Relaxed structures from a DFT study of F on Te's site next to a vacancy of Cd in CdTe (F-43m)

They can include metastable forms, forms that only their symmetry keeps from distorting, and reference structures, such as a clean host or a free molecule. Many lattices were held, and may come from another functional. Learned potentials proposed many of the starting structures, and made any amorphous part.

A supercell with the defect (31 Cd, 1 F and 31 Te atoms, charge +1), relaxed in r2SCAN:
63
Lattice="0 0 13.1147 0 13.1149 0 -13.1149 0 0" pbc="T T T"
Cd -6.57 6.581 0
Cd -9.82 3.301 0.056
Cd -3.289 3.337 0.052
Cd -9.73 9.888 0.238
Cd -3.408 9.995 0.204
Te -4.922 1.678 1.638
Te -7.914 11.522 1.593
F -2.666 11.496 1.618
Te -11.388 1.579 1.701
Te -1.641 4.917 1.732
Te -8.263 5.008 1.676
Te -4.886 8.132 1.682
Te -11.448 8.851 2.274
Cd -3.406 12.91 3.119
Cd -9.73 12.877 3.227
Cd -13.029 3.279 3.28
Cd -6.659 3.269 3.274
Cd -6.48 9.794 3.322
Cd -9.834 6.714 3.375
Cd -3.255 6.615 3.458
Te -11.448 10.841 4.264
Te -1.68 1.54 4.72
Te -1.542 8.336 4.779
Te -8.281 1.567 4.898
Te -4.935 4.843 4.911
Te -11.502 4.98 4.928
Te -8.02 8.119 4.996
Te -4.885 11.433 4.983
Cd -9.835 9.74 6.4
Cd -6.569 0 6.534
Cd -3.261 3.217 6.486
Cd -9.859 3.314 6.498
Cd -0.171 6.629 6.485
Cd -3.254 9.656 6.5
Cd -6.463 6.453 6.661
Cd -0.378 0.299 6.814
Te -11.503 8.187 8.135
Te -8.263 11.439 8.106
Te -11.47 1.631 8.188
Te -4.911 1.623 8.177
Te -8.232 4.893 8.222
Te -1.696 4.927 8.187
Te -1.641 11.383 8.198
Te -4.934 8.204 8.272
Cd -6.528 3.298 9.817
Cd -0.015 3.328 9.787
Cd -9.86 6.617 9.8
Cd -13.029 9.835 9.836
Cd -6.66 9.84 9.845
Cd -9.82 13.059 9.814
Cd -3.29 13.063 9.778
Cd -3.261 6.629 9.898
Te -8.24 1.689 11.426
Te -1.7 1.681 11.433
Te -4.923 11.478 11.437
Te -11.47 4.927 11.483
Te -4.911 4.938 11.492
Te -8.281 8.216 11.548
Te -11.387 11.414 11.536
Te -1.681 8.395 11.575
Cd -12.778 0.369 12.745
Cd -0.378 6.301 12.816
Cd -6.481 0.138 12.977

A supercell with the defect (31 Cd, 1 F and 31 Te atoms, charge +1), relaxed in HSE06:
63
Lattice="0 0 13.1147 0 13.1149 0 -13.1149 0 0" pbc="T T T"
Cd -3.295 3.324 0.049
Cd -6.565 6.579 0.004
Cd -9.821 3.302 0.057
Cd -9.726 9.896 0.223
Cd -3.419 9.995 0.19
Te -4.938 1.686 1.636
Te -7.918 11.519 1.596
F -2.705 11.556 1.559
Te -11.395 1.582 1.698
Te -1.647 4.908 1.725
Te -8.262 5.007 1.676
Te -4.881 8.138 1.683
Te -11.414 8.858 2.29
Cd -3.419 12.925 3.12
Cd -9.726 12.892 3.219
Cd -13.038 3.276 3.283
Cd -6.655 3.279 3.28
Cd -6.48 9.792 3.323
Cd -9.824 6.701 3.386
Cd -3.241 6.619 3.451
Te -11.415 10.825 4.257
Te -1.689 1.546 4.731
Te -1.525 8.328 4.787
Te -8.273 1.568 4.9
Te -4.928 4.854 4.908
Te -11.499 4.97 4.928
Te -8.015 8.118 4.997
Te -4.881 11.432 4.977
Cd -9.824 9.729 6.414
Cd -3.272 3.226 6.493
Cd -9.855 3.308 6.501
Cd -0.156 6.621 6.494
Cd -3.241 9.664 6.495
Cd -6.565 13.111 6.536
Cd -6.463 6.453 6.662
Cd -0.387 0.305 6.823
Te -11.499 8.187 8.145
Te -8.262 11.439 8.108
Te -11.473 1.632 8.189
Te -4.913 1.623 8.18
Te -8.231 4.893 8.222
Te -1.693 4.925 8.19
Te -1.647 11.39 8.207
Te -4.928 8.206 8.26
Cd -6.534 3.294 9.821
Cd -0.014 3.327 9.788
Cd -9.855 6.614 9.807
Cd -13.038 9.832 9.839
Cd -6.655 9.834 9.835
Cd -9.821 13.058 9.813
Cd -3.295 13.065 9.79
Cd -3.272 6.622 9.889
Te -8.245 1.686 11.429
Te -1.694 1.68 11.435
Te -4.938 11.479 11.429
Te -11.473 4.925 11.483
Te -4.913 4.935 11.491
Te -8.273 8.215 11.546
Te -11.395 11.417 11.533
Te -1.689 8.384 11.569
Cd -12.79 0.353 12.762
Cd -0.387 6.292 12.81
Cd -6.489 0.132 12.983

A supercell with the defect (31 Cd, 1 F and 31 Te atoms, charge +1), relaxed in PBEsol:
63
Lattice="0 0 13.1147 0 13.1149 0 -13.1149 0 0" pbc="T T T"
Cd -3.283 3.333 0.036
Cd -6.564 6.573 0.005
Cd -9.825 3.307 0.057
Cd -9.701 9.895 0.232
Cd -3.493 9.991 0.169
Te -4.95 1.707 1.615
Te -7.892 11.517 1.598
F -2.828 11.563 1.553
Te -11.373 1.586 1.706
Te -1.648 4.906 1.724
Te -8.253 5 1.674
Te -4.89 8.119 1.696
Te -11.36 8.838 2.295
Cd -3.493 12.946 3.124
Cd -9.701 12.883 3.22
Cd -13.041 3.27 3.283
Cd -6.654 3.282 3.285
Cd -6.479 9.782 3.333
Cd -9.797 6.69 3.393
Cd -3.237 6.609 3.459
Te -11.36 10.82 4.277
Te -1.716 1.557 4.726
Te -1.527 8.304 4.81
Te -8.263 1.569 4.903
Te -4.93 4.852 4.914
Te -11.496 4.967 4.925
Te -8 8.104 5.011
Te -4.89 11.418 4.996
Cd -9.796 9.722 6.425
Cd -3.273 3.23 6.5
Cd -9.856 3.307 6.498
Cd -0.143 6.607 6.508
Cd -3.237 9.656 6.506
Cd -6.564 13.11 6.542
Cd -6.458 6.443 6.672
Cd -0.421 0.346 6.843
Te -11.496 8.19 8.148
Te -8.253 11.441 8.115
Te -11.471 1.64 8.193
Te -4.915 1.628 8.183
Te -8.233 4.891 8.224
Te -1.693 4.923 8.192
Te -1.648 11.391 8.209
Te -4.93 8.201 8.263
Cd -6.54 3.294 9.821
Cd -0.014 3.328 9.787
Cd -9.856 6.617 9.808
Cd -13.041 9.832 9.845
Cd -6.654 9.83 9.833
Cd -9.825 13.058 9.808
Cd -3.283 13.079 9.782
Cd -3.273 6.615 9.885
Te -8.251 1.689 11.426
Te -1.682 1.684 11.43
Te -4.95 11.5 11.408
Te -11.471 4.922 11.475
Te -4.915 4.932 11.487
Te -8.263 8.211 11.546
Te -11.373 11.409 11.529
Te -1.716 8.388 11.557
Cd -12.728 0.395 12.72
Cd -0.421 6.272 12.768
Cd -6.495 0.139 12.976

A supercell with the defect (31 Cd, 1 F and 31 Te atoms, charge +1), relaxed in RPBE:
63
Lattice="0 0 13.1147 0 13.1149 0 -13.1149 0 0" pbc="T T T"
Cd -6.557 6.603 0.005
Cd -9.838 3.269 0.079
Cd -3.292 3.343 0.072
Cd -3.305 10.036 0.2
Cd -9.776 9.857 0.277
F -2.373 11.654 1.46
Te -7.94 11.514 1.601
Te -11.416 1.533 1.709
Te -4.921 1.667 1.656
Te -8.279 5.025 1.671
Te -4.837 8.171 1.664
Te -1.635 4.919 1.76
Te -11.579 8.851 2.262
Cd -3.305 12.915 3.079
Cd -12.992 3.285 3.284
Cd -6.682 3.273 3.272
Cd -9.88 6.747 3.341
Cd -6.467 9.801 3.314
Cd -9.776 12.838 3.258
Cd -3.247 6.635 3.472
Te -11.579 10.853 4.264
Te -1.647 1.539 4.716
Te -1.5 8.387 4.727
Te -8.299 1.552 4.891
Te -4.937 4.849 4.904
Te -11.498 4.998 4.941
Te -4.837 11.451 4.944
Te -8.043 8.14 4.975
Cd -9.88 9.774 6.368
Cd -3.251 3.209 6.475
Cd -9.861 3.307 6.502
Cd -0.205 6.641 6.474
Cd -3.247 9.643 6.479
Cd -6.557 13.109 6.512
Cd -6.481 6.461 6.654
Cd -0.339 0.246 6.79
Te -11.498 8.173 8.117
Te -8.279 11.444 8.09
Te -11.461 1.615 8.195
Te -4.908 1.617 8.169
Te -8.231 4.888 8.227
Te -1.696 4.923 8.192
Te -1.635 11.355 8.195
Te -4.937 8.211 8.265
Cd -6.519 3.293 9.822
Cd -0.01 3.31 9.805
Cd -9.86 6.613 9.807
Cd -12.992 9.831 9.83
Cd -6.681 9.843 9.842
Cd -9.838 13.035 9.845
Cd -3.292 13.043 9.772
Cd -3.251 6.64 9.905
Te -8.245 1.686 11.429
Te -1.729 1.674 11.441
Te -4.921 11.459 11.448
Te -11.461 4.92 11.499
Te -4.908 4.946 11.498
Te -8.299 8.224 11.563
Te -1.647 8.399 11.576
Te -11.416 11.406 11.581
Cd -12.94 0.253 12.862
Cd -0.339 6.325 12.868
Cd -6.485 0.135 12.98
